Calculated properties

Calculations on the reaction RuOF4* → RuF4* + O* on Ru(0001) precovered with 7.9 NH per nm² (1.02 nm² cell) with rev-vdW-DF2 (remark: this method missed its lab check on clean surfaces' barriers; the layer rearranges into a higher form than its reference, and a lower one may exist) yield an activation barrier from the adsorbed reactant of 0.64 eV, an energy of the transition state relative to the gas-phase reactant of -3.66 eV and an energy of the transition state less that on the clean surface, both relative to the gas of 0.89 eV.
With transition-state theory on r2SCAN+rVV10, we obtain for the reaction Sr-O + NH3 → Sr-NH2 + H-O of one molecule with one Sr-O bond in amorphous SrTiO3 (at one 2.61 Å bond picked for a low product, with the attacked Sr bonded to 8 O, and the leaving O to 1 Ti and 3 Sr at angles of 87°, 104° and 159° to the bond) (remark: not checked against measurements; a learned potential made the glass; other bonds change too; may be several orders of magnitude too high; the search is unsure in glasses with a metal; the attacked bond doesn't fully break; no tunnelling or back reaction) a log10 of the rate constant in s⁻¹ (once the molecule is beside the bond, 25 °C) of 10.9 and a log10 of the rate per bond in s⁻¹ (in equilibrium with the gas at 1 bar, 25 °C) of -2.5.
With HSE06 hybrid DFT, we obtain for Ag at the Zn position paired with N at the O position in zincite (ZnO) (charge -1, spin 1/2, about C3v symmetry, nucleus: Zn with 4 O at 1.97 to 2.01 Å, 2.96 Å from the atom with the most spin) (remark: the isotropic part lacks core polarization) a principal ⁶⁷Zn hyperfine value (smallest in size) of -1.80 MHz, a principal ⁶⁷Zn hyperfine value (middle in size) of -2.73 MHz and a principal ⁶⁷Zn hyperfine value (largest in size) of -2.73 MHz.
With LAK on r2SCAN geometries, we obtain for an O atom (bonded to 1 In, 1 Ga and 1 Zn; 2.22 Å from the defect) at interstitial H (charge -1; as a hydroxyl; nearest metals Ga at 2.4 Å, Ga at 2.7 Å, Ga at 2.7 Å, Zn at 2.7 Å and Zn at 2.7 Å) in amorphous InGaZnO_x (In/Ga/Zn molar ratio 1/3/2) (remark: such values missed their lab check; a learned potential made the glass; metals trap two of the electrons, and in HSE06 such forms are almost never as stable as charge +1; includes a lasting rearrangement of the glass; the sign means little, as η is near 1) a quadrupole coupling C_Q of ¹⁷O of -3.48 MHz.
With rev-vdW-DF2, we obtain for the reaction Cu(Me-amd)* → Cu* + Me-amd* on Al-terminated θ-CuAl2(001) precovered with 16.4 H per nm² (1.46 nm² cell, Me-amd: N,N'-dimethylacetamidinate) (remark: this method missed its lab check on clean surfaces' barriers; the surface itself rearranges; the layer rearranges into a higher form than its reference, and a lower one may exist; an adsorbed state may be short-lived; it may split as it lands; the saddle has no imaginary mode on a rigid slab; the search may have missed a lower arrangement of the layer; may include a further rebuilding of the surface) an activation barrier from the adsorbed reactant of 0.31 eV.
Calculations on the aqueous conversion of [Pd(SO4)2(H2O)2]²⁻ (square planar, singlet, ligand bound by 2 sulfuryl O) to [Pd(SO4)2]²⁻ (square planar, singlet, ligand bound by 4 sulfuryl O) (balanced by liquid water; ligand, in any protonation state: sulfate) with PBE0-D3(BJ)/SMD//B3LYP-D4 with no outer waters (remark: not checked against measurements) yield a standard Gibbs energy change at 25 °C of -6.4 kJ/mol.
Calculations on Mn at the Ge position in rutile GeO2 in P4_2/mnm (net spin 3 μB at charge 0 and 4 μB at charge -1) with DD-r2SCAN (remark: such values missed their lab check) yield a vertical emission energy if radiative (electron capture at charge 0) of 0.96 eV, a vertical photoionization energy (electron release from charge -1) of 3.36 eV, a vertical emission energy if radiative (hole capture at charge -1) of 1.64 eV and a vertical photoionization energy (hole release from charge 0) of 4.04 eV.
Calculations on the aqueous cleavage of the Si-O bond of Si(OH)3-OSO2OH (a cluster model of SiO2 in sulfuric acid) by H2PO4⁻ (3 further explicit waters, etchant at 1 mol/L, associative path) with ωB97M-V/C-PCM//B3LYP-D4 (remark: this method missed its lab check; the change with temperature is unreliable) yield a log10 of the Eyring rate per bond in s⁻¹ (80 °C, 1 mol/L of etchant) of 7.7 and a log10 of the Eyring rate per bond in s⁻¹ (160 °C, 1 mol/L of etchant) of 8.3.
Calculations on Ga at the Al position paired with Y at the Al position in 2H-AlN (charge +1, spin 1/2, about C1 symmetry, nucleus: Al with 4 N at 1.85 to 1.95 Å, 1.95 Å from the atom with the most spin) with DD-PBE0 on HSE06 geometries yield a quadrupole coupling eQVzz/h of ²⁷Al of 11.1 MHz and a net spin on the atom (in its Voronoi cell) of -0.002 electrons.
With DD-RSH-CAM, we obtain for Cu in an interstitial position in ferroelectric LiTaO3 (remark: this charge state isn't settled) a distance from the Cu atom to its nearest neighbour, O (charge +5) of 1.95 Å, a distance from the Cu atom to its nearest neighbour, O (charge +3) of 1.97 Å, a distance from the Cu atom to its nearest neighbour, O (charge +2) of 1.98 Å, a distance from the Cu atom to its nearest neighbour, O (charge +1) of 2.03 Å and a distance from the Cu atom to its nearest neighbour, O (charge 0) of 2.03 Å.
Calculations on an O atom (neighbours Ga at 1.85 Å (which has 4 O), Ga at 1.94 Å (4 O), In at 2.14 Å (5 O)) in amorphous InGaZnO_x (In/Ga/Zn molar ratio 1/4/1) (defect-free, quenched sample 6) with HSE06 ΔSCF on r2SCAN geometries (remark: not checked against measurements; a learned potential made the glass) yield a core-level O 1s binding-energy shift (relative to its element's mean in the defect-free film) of 0.79 eV.
With r2SCAN meta-GGA, we obtain for an O atom (bonded to 1 In and 3 Zn; 3.91 Å from the defect) at interstitial H (charge -1; as H on metal; nearest metals Zn at 1.5 Å, Zn at 1.8 Å, Zn at 2.1 Å, Zn at 2.7 Å and Zn at 3.1 Å) in amorphous In-Zn oxide (In:Zn = 1:3) (remark: not checked against measurements; a learned potential made the glass; usually not the lowest form at this charge; without the cell's charged background, about 0.2 eV higher per unit of positive charge; with the core hole its sign may differ) an initial-state O 1s binding-energy shift (relative to its element's mean in the defect-free film) of 0.13 eV and an initial-state O 1s binding-energy shift (relative to the same atom without the defect) of 0.01 eV.